Simulation summary

We ran r²SCAN+rVV10 on a Mo atom (bonded to 2 O and 2 Cl, and to As of the surface) of intact adsorbed MoO2Cl2 on GaAs(110) (clean surface) (θ = 0.74 nm⁻²) and found that its bond length Mo-O is 1.73 Å, its shortest bond length Mo-Cl is 2.28 Å, its longest bond length Mo-Cl is 2.35 Å, its bond length Mo-As (to the surface) is 2.74 Å and its height above the adsorbate-free surface's top heavy atom is 1.6 Å.
We ran r²SCAN+rVV10 on a Mo atom (in ClMoO2; bonded to 2 O and Cl, and to Si of the surface) of the adsorbed product of the step Si-H* + MoO2Cl2 → Si-MoO2Cl* + HCl on H-terminated 4H-SiC(0001) (one H per surface Si) (θ = 1.02 nm⁻²) (remark: the product may have lower forms) and found that its bond length Mo-O is 1.68 Å, its bond length Mo-Cl is 2.26 Å, its bond length Mo-Si (to the surface) is 2.69 Å and its height above the adsorbate-free surface's top heavy atom is 2.7 Å.
We ran r²SCAN+rVV10 on a surface Mo atom (bonded to O and 10 Mo, and to N and C of the adsorbate; 1.1 Å below the adsorbate-free surface's top heavy atom) beside reacted imidazole (split into C3H3N2 (on Mo) and H (on Mo)) on Mo(110) with half a monolayer of O adsorbed at three-fold hollows in a (2×1) pattern (θ = 0.89 nm⁻²) (remark: other products may be lower) and found that its bond length Mo-O is 2.08 Å, its shortest bond length Mo-Mo is 2.64 Å, its longest bond length Mo-Mo is 3.19 Å, its bond length Mo-N (to the adsorbate) is 2.31 Å and its bond length Mo-C (to the adsorbate) is 2.51 Å.
When a Mo atom (in Cl4MoO; bonded to O and 4 Cl, and to O of the surface) of reacted MoOCl4 (inserted into a surface Si-O bond) on dried non-crystalline SiO2 with strained, surface-exposed Si and free OH at an areal density of 1.4 nm⁻² (θ = 0.69 nm⁻²) is calculated with r²SCAN+rVV10 (remark: one small patch, and a learned potential made the glass; the surface is metastable, as it has a lower form; other products may be lower), the bond length Mo-O is 1.85 Å, the shortest bond length Mo-Cl is 2.28 Å, the longest bond length Mo-Cl is 2.36 Å, the bond length Mo-O (to the surface) is 1.85 Å and the height above the adsorbate-free surface's top heavy atom is 1.3 Å.
We ran r²SCAN+rVV10 on a Mo atom (in Cl3MoO; bonded to O and 3 Cl, and to 3 Cu of the surface) of reacted MoOCl4 (split into Cl3MoO (on Cu) and Cl (on Cu)) on clean Cu(111) (θ = 1.14 nm⁻²) (remark: other products may be lower) and found that its bond length Mo-O is 1.70 Å, its shortest bond length Mo-Cl is 2.30 Å, its longest bond length Mo-Cl is 2.53 Å, its shortest bond length Mo-Cu (to the surface) is 2.49 Å, its longest bond length Mo-Cu (to the surface) is 3.23 Å and its height above the adsorbate-free surface's top heavy atom is 2.2 Å.